DFT results

| crystal | space group | system | functional | remark | result | experiment |
|---|---|---|---|---|---|---|
| trigonal MoW5C3Si3 | P31m | - | SevenNet-0 (machine-learned potential) | - | G_H 74.01 GPa; isotropic Young's modulus in the Voigt–Reuss–Hill (VRH) scheme 203.1 GPa; highest Γ-point phonon frequency of the simulation cell 654.8 cm^-1; mixing enthalpy with respect to P-6m2 Mo2CSi and P-6m2 W2CSi -12.67 meV/atom | - |
| orthorhombic HfSnO4 | Cmmm | substitutional tungsten impurity at the tin site, under +1.6% of biaxial strain in the (100) plane ({110} on the underlying tetragonal axes), 1 in 4 | DFT (PBE) | - | unit-cell edge length a 6.847 Å; unit-cell edge length b 7.008 Å; lattice constant c 3.274 Å; average of the 6 shortest interatomic distances from the doping site 2.002 Å; relative variation of the volume per atom 0.553 % | - |
| rhombohedral GaAlAsBi (11-20) | R3m | 12.6 Å film | PBE+D4 | - | calculated electronic band gap 0.4 eV | - |
| tetragonal HfZrC2 | P4/mmm | neutral zirconium-on-hafnium antisite, 32-atom cell, from the pure elements | PET-MAD-S 1.6 (machine-learned potential) | - | energy of formation 0.1 eV | - |
| PtSn4-type IrSn4 (001) | - | 12.6 Å film | DFT (PBEsol) | - | N(E) within ~0.2 eV of E_F 0.591 states/eV per atom | - |
| monoclinic MoAs2 (100) | C2/m | 4.0 Å film | DFT (PBEsol) | - | surface energy σ 1.4 J/m2 | - |
| BaPtP | P213 | - | r2SCAN meta-GGA | - | N(E) within ~0.4 eV of E_F 0.369 states/eV per atom | - |
| rhombohedral GaAlSb2 (11-20) | R3m | 8.7 Å film | HSE06@PBE | - | calculated min. direct gap 1.538 eV | - |
| tetragonal SnGeSe4 | I-4 | neutral vacant tin site, under +0.8% of biaxial strain in the (001) plane, 30-atom cell, from the pure elements | PBE+D3 | - | energy of formation 2.9 eV | - |
| cubic AlN (110) | F-43m | 6.2 Å film | DFT (PBE) | - | ionisation energy 5.7 eV | AlN (P63mc): ionisation energy = 9.5 eV (air-exposed epitaxial film, unchanged after sputter and anneal, synchrotron ARUPS) |
| MgZnO2 | Pmc21 | (010) surface, 5.7 Å film | DFT (PBE) | - | mean nearest-neighbour distance 1.895 Å; slab thickness between the outermost nuclei 3.699 Å; minimum atomic pair distance r_min 1.863 Å | - |
| 2H-VS2 | P63/mmc | - | DFT-LDA | doubtful: it includes the strain energy of another functional's geometry | heat of formation -1.1 eV atom⁻¹ | - |
| monoclinic InGaAlN3 | P21 | - | rev-vdW-DF2 | - | m_e* 0.18 mₑ | - |
| monoclinic CuAl7 | P2/m | neutral carbon in an interstitial position, 32-atom cell, Al-rich | PW91 | doubtful: it includes the strain energy of another functional's geometry | energy of formation 1.5 eV | - |
| triclinic Sc2YInAl2N6 | P1 | substitutional carbon impurity at the nitrogen site (site 2 of 6), 5.56% C | DFT-LDA | - | total spin moment m_s of the cell 1 Bohr magnetons; maximum site-projected spin moment 0.564 Bohr magnetons | - |
| hexagonal Ti3Ag (0001) | P63/mmc | 7.2 Å film | DFT (PBEsol) | - | N(E) within ~0.2 eV of E_F 1.851 states/eV per atom | - |